First-principles data

HfO2 in Pbcn, +1.5% uniaxial strain along [001] by r2SCAN => strain energy per atom 1.903 meV atom⁻¹, uniaxial stress (+ tensile, − compressive) 3.543 GPa
La2O3 in Pnma, -0.5% biaxial strain in the (100) plane by PET-OMat-S+D3(BJ) (machine-learned potential) => strain energy per atom 0.455 meV atom⁻¹, mean in-plane stress (negative in compression) -0.919 GPa
Zn$_{2}$HgTe$_{3}$ in P1, triclinic, uniaxial ε_[001] = +2.4%, ε$_{⊥}$ = 0 by PBEsol => strain energy per atom 3.866 meV atom⁻¹, uniaxial stress (+ tensile, − compressive) 1.884 GPa
PdCu$_{8}$ in I4/mmm, tetragonal, uniaxial [001] strain of +1.2% by PBEsol => strain energy per atom 0.398 meV atom⁻¹, uniaxial stress (+ tensile, − compressive) 1.087 GPa
Pb$_{3}$Cd$_{2}$S$_{5}$ in I4/mmm, tetragonal, -0.75% (100) biaxial strain by PET-OMat-S (machine-learned potential) => strain energy per atom 0.890 meV atom⁻¹, mean in-plane stress (negative in compression) -0.762 GPa
Sr2Au10AlGa in P-4m2, -3% uniaxial strain along [001], other dimensions held by PET-OMat-S (machine-learned potential) => strain energy per atom 9.732 meV atom⁻¹, uniaxial stress (+ tensile, − compressive) -5.370 GPa
ZrTa$_{2}$Fe$_{3}$ in P4/mmm, tetragonal, +1.2% (001) biaxial strain by EAM (force field) => strain energy per atom 1.452 meV atom⁻¹, mean in-plane stress (negative in compression) 1.440 GPa
Rb2Si2Se5 in C2/c, -3.6% biaxial strain in the (001) plane, other dimensions held by PET-OMat-S (machine-learned potential) => strain energy per atom 6.856 meV atom⁻¹, mean in-plane stress (negative in compression) -0.950 GPa